First-principles data

Q: What does r2SCAN+rVV10 give for the etch step (*O)2Si(CH3)2 + HCl(g) → (*O)2SiCl(CH3) + CH4(g) (HCl replacing CH3) on amorphous SiO$_2$ with 4.1 × 10¹⁴ Si-CH$_3$ groups/cm² (attack on the 1.84 Å bond of the Si with pre-reaction bonds to O (1.64, 1.65 Å) and C (1.84, 1.85 Å), in a cell of 1.45 nm²) (remark: one patch of a glass that a learned potential made; one site of one small amorphous model)?
A: The zero-point correction to the activation barrier (from the adsorbed state) is 0.05 eV, the zero-point correction to the transition-state energy (relative to the separated reactants) is 0.09 eV and the zero-point correction to the adsorption energy before reaction is 0.04 eV.